Computed values

Ti4TaNb in P-1 / r²SCAN / unscreened plasma frequency: 2.82 eV / √⟨v_F²⟩: 2.06 ×10⁵ m/s / ρλ: 13.9 ×10⁻¹⁶ Ω m² / minimum unscreened plasma frequency: 2.65 eV / maximum Drude plasma frequency: 3.05 eV / resistivity × MFP along the best axis: 12.1 ×10⁻¹⁶ Ω m²
VSe2 in C2/m / r²SCAN+rVV10 / unscreened plasma frequency: 1.94 eV / √⟨v_F²⟩: 2.43 ×10⁵ m/s / ρλ: 44.0 ×10⁻¹⁶ Ω m² / minimum unscreened plasma frequency: 0.40 eV / maximum Drude plasma frequency: 2.43 eV / resistivity × MFP along the best axis: 26.3 ×10⁻¹⁶ Ω m²
Nb14SnSb in Cmmm / r²SCAN / unscreened plasma frequency: 4.41 eV / √⟨v_F²⟩: 4.14 ×10⁵ m/s / ρλ: 11.1 ×10⁻¹⁶ Ω m² / minimum unscreened plasma frequency: 3.80 eV / maximum Drude plasma frequency: 5.38 eV / resistivity × MFP along the best axis: 7.36 ×10⁻¹⁶ Ω m²
Ca7Au3 in Pbca / r²SCAN / unscreened plasma frequency: 1.67 eV / √⟨v_F²⟩: 2.34 ×10⁵ m/s / ρλ: 44.6 ×10⁻¹⁶ Ω m² / minimum unscreened plasma frequency: 1.42 eV / maximum Drude plasma frequency: 1.91 eV / resistivity × MFP along the best axis: 35.3 ×10⁻¹⁶ Ω m²